Calculated properties

Q: What does one-shot HSE06 on r2SCAN+rVV10 orbitals and geometries give for a Pca2_1 ZrO2 (011) slab in vacuum (8 cation layers) (polar along c, each face carrying 3 NH in place of 3 O per 38 Å²) (remark: not checked against measurements; it may have no barrier to the lower form; sensitive to the arrangement of H; only metastable; the k-mesh can miss a band edge)?
A: The ionisation potential at the positive polar surface is 4.77 eV, the ionisation potential at the negatively polarised face is 5.79 eV, the χ (P⁺ surface) is 0.72 eV, the E_ea (negatively polarised face) is 1.74 eV and the computed E_g (counting any surface states) is 4.05 eV.

Q: What does one-shot HSE06 on r2SCAN+rVV10 orbitals and geometries give for a free-standing (001) slab of monoclinic (P21/c) HfO2 with 6 cation layers (2×1 cell, bare, doped with 2 N for O and 1 O vacancy per 53 Å² cell, dopants in the second cation layer) (remark: not checked against measurements; the k-mesh can miss a band edge)?
A: The ionisation potential of the dopant-side surface is 7.59 eV, the IP (far surface) is 7.78 eV, the E_EA at the dopant-side face is 3.18 eV, the far-side electron affinity is 3.37 eV and the computed E_g (counting any surface states) is 4.41 eV.